DFT results

At the r2SCAN level, Y$_4$RhIn$_3$ (space group No. 123) shows an enthalpy of formation of -0.68 eV atom⁻¹.